{"compound": "fluorite europous fluoride", "method": "r²SCAN", "energy of formation [eV/atom]": -4.09, "experiment": "formation enthalpy = -1188 kJ/mol, or -4.104 eV/atom"}